First-principles data

Crystal, Space group, Case, Method, Result
tetragonal Mo2 N1 Ta1, "I4/mmm, No. 139", spin-paired calculation, DFT-r2SCAN, mass per unit volume 11.89 g cm⁻³; DOS at E_F 0.64 per eV per atom
tetragonal Ag1 Hg1 Pd2, "P4/mmm, No. 123", (101) surface, DFT-r2SCAN, surface energy σ 1.25 J m⁻²
calcium ferrite-type CaAl2O4, Pnma, -, a fit to the RPA's screening (on r²SCAN's bands), range-separation parameter μ 1.50 Å⁻¹
orthorhombic Cd2 O5 Te1, "Cmcm, No. 63", -, DFT-r2SCAN, mass per unit volume 6.19 g cm⁻³; energy above the convex hull of competing phases 51 meV per atom; cohesive energy 3.54 eV/atom
tetragonal Fe1 Ge7 Mn8 N16, "P-4, No. 81", "double counting: fixed, bands: r2scan, kelvin: 600", r²SCAN+DMFT at 600 K with a fixed double counting, "relative resistivity variation (assumed scattering rate 1/τ → 0.1/τ) 34 %; S²σ (paramagnetic, DMFT, T = 600 K) 0.0 μW/(cm K²); paramagnetic-state electron thermal conductivity at 600 K from dynamical mean-field theory 0.4 W/m·K"
alpha-LiAlO2, R-3m, -, r²SCAN+rVV10, net spin moment 0.00 μ_B/atom
monoclinic Be1 Ga2 O4, "P2_1/m, No. 11", -, DFT-HSE06, calculated min. direct gap 4.84 eV
tetragonal Mg5 S4 Se1, "I-4, No. 82", temperature: 300, "Boltzmann equation in PET-MAD, on a structure that the potential relaxed and DFT didn't", "off-diagonal fraction κ_OD/κ_L at 300 K (phonon Boltzmann transport, MLFF) 1.04 %; four-phonon scattering fraction for heat-carrying phonons at 300 K (BTE, MLIP) 7.9 %; phonon mean-free-path at a normalised accumulated thermal conductivity of 0.5 at 300 K (Peierls–Boltzmann equation, ML interatomic potential) 104.2 nm; BTE-calculated a-axis lattice thermal conductivity κ_L at T = 300 K using a machine learning potential (MLP) 16.75 W/m·K; lattice contribution to the thermal conductivity along b at 300 K (Boltzmann transport, ML interatomic potential) 16.75 W/m·K; lattice thermal conductivity κ_L in the c direction at 300 K from the phonon BTE with a machine learning interatomic potential 15.93 W/m·K"